Calculated properties

rhombohedral Al2O3 (aluminum oxide) (space group #167), corundum phase, (0001) biaxial tension, equal in-plane strains, relaxed along the plane normal by r²SCAN (remark: past the first instability in r2SCAN) -> true stress averaged over the two in-plane directions at ε_biax = 21% 53.5 GPa, true stress averaged over the two in-plane directions at ε_biax = 22% 53.0 GPa
cubic Si (silicon) (space group #227), isotropic in-plane tensile strain, (111) orientation, out-of-plane lattice spacing optimized by RPBE -> true stress averaged over the two in-plane directions at ε_biax = 0.8% 1.60 GPa, true stress averaged over the two in-plane directions at ε_biax = 2% 3.83 GPa, true stress averaged over the two in-plane directions at ε_biax = 4% 7.08 GPa, true stress averaged over the two in-plane directions at ε_biax = 6% 9.76 GPa, true stress averaged over the two in-plane directions at ε_biax = 8% 11.9 GPa, true stress averaged over the two in-plane directions at ε_biax = 10% 13.5 GPa
InP (space group F-43m), in biaxial tension in (110), equal strains in the plane, free along its normal by r²SCAN -> true stress averaged over the two in-plane directions at ε_biax = 0.8% 1.07 GPa, true stress averaged over the two in-plane directions at ε_biax = 2% 2.61 GPa, true stress averaged over the two in-plane directions at ε_biax = 4% 4.96 GPa, true stress averaged over the two in-plane directions at ε_biax = 6% 7.01 GPa, true stress averaged over the two in-plane directions at ε_biax = 8% 8.68 GPa, true stress averaged over the two in-plane directions at ε_biax = 10% 9.99 GPa
Cu (space group Fm-3m), in biaxial tension in (111), equal strains in the plane, free along its normal by GGA-PBEsol -> true stress averaged over the two in-plane directions at ε_biax = 0.8% 2.42 GPa, true stress averaged over the two in-plane directions at ε_biax = 2% 5.54 GPa, true stress averaged over the two in-plane directions at ε_biax = 4% 9.64 GPa, true stress averaged over the two in-plane directions at ε_biax = 6% 12.4 GPa, true stress averaged over the two in-plane directions at ε_biax = 8% 14.4 GPa, true stress averaged over the two in-plane directions at ε_biax = 10% 15.7 GPa